- Hf2Cr3Si (space group P63/mmc): r²SCAN avg. Bader vol. (Hf) 14.4 Å³, avg. Bader vol. (Cr) 14.3 Å³, avg. Bader vol. (Si) 18.4 Å³
- UP2S6 (space group P42/m): r2SCAN+rVV10 avg. Bader vol. (U) 19.1 Å³, avg. Bader vol. (P) 10.7 Å³, avg. Bader vol. (S) 30.1 Å³
- C7H8N2S (space group P21/c): r2SCAN+rVV10 avg. Bader vol. (C) 9.8 Å³, avg. Bader vol. (H) 5.8 Å³, avg. Bader vol. (N) 14.9 Å³, avg. Bader vol. (S) 23.8 Å³
- Cu2Au3Ga2 (space group C2/m): r²SCAN avg. Bader vol. (Cu) 12.1 Å³, avg. Bader vol. (Au) 19.3 Å³, avg. Bader vol. (Ga) 13.2 Å³
- Ba2CdAl7 (space group P-4m2): r²SCAN avg. Bader vol. (Ba) 27.0 Å³, avg. Bader vol. (Cd) 27.2 Å³, avg. Bader vol. (Al) 22.8 Å³
- spinel zinc ferrite (space group Fd-3m): r2SCAN+U avg. Bader vol. (Zn) 10.8 Å³, avg. Bader vol. (Fe) 7.5 Å³, avg. Bader vol. (O) 12.4 Å³
- AgCu2PSe4 (space group I-42m): r²SCAN avg. Bader vol. (Ag) 22.4 Å³, avg. Bader vol. (Cu) 15.0 Å³, avg. Bader vol. (P) 16.1 Å³, avg. Bader vol. (Se) 26.4 Å³
- Pd3Bi (space group Pmmn): r²SCAN avg. Bader vol. (Pd) 16.7 Å³, avg. Bader vol. (Bi) 19.1 Å³
- K3Na4Si3(BF4)F18 (space group Imm2): r²SCAN avg. Bader vol. (K) 19.3 Å³, avg. Bader vol. (Na) 8.2 Å³, avg. Bader vol. (Si) 2.3 Å³, avg. Bader vol. (B) 1.0 Å³, avg. Bader vol. (F) 14.9 Å³
- WCo3 (space group P-6m2): r²SCAN avg. Bader vol. (W) 14.5 Å³, avg. Bader vol. (Co) 11.5 Å³
- CaY2O4 (space group Fd-3m): r²SCAN avg. Bader vol. (Ca) 14.4 Å³, avg. Bader vol. (Y) 12.5 Å³, avg. Bader vol. (O) 17.8 Å³
- CaAgZnGa2 (space group I-4m2): r²SCAN avg. Bader vol. (Ca) 14.7 Å³, avg. Bader vol. (Ag) 22.7 Å³, avg. Bader vol. (Zn) 18.2 Å³, avg. Bader vol. (Ga) 21.4 Å³
- BiCu2F8 (space group I222): r2SCAN+U avg. Bader vol. (Bi) 13.6 Å³, avg. Bader vol. (Cu) 9.7 Å³, avg. Bader vol. (F) 13.7 Å³
- La3Au4Ga2 (space group C2/m): r²SCAN avg. Bader vol. (La) 21.9 Å³, avg. Bader vol. (Au) 27.3 Å³, avg. Bader vol. (Ga) 19.0 Å³
- Mg4VN4 (space group P-1): r²SCAN avg. Bader vol. (Mg) 5.5 Å³, avg. Bader vol. (V) 8.2 Å³, avg. Bader vol. (N) 18.4 Å³
- NiFe2(PO4)2 (space group P21/c): r2SCAN+U avg. Bader vol. (Ni) 9.6 Å³, avg. Bader vol. (Fe) 10.2 Å³, avg. Bader vol. (P) 2.8 Å³, avg. Bader vol. (O) 14.1 Å³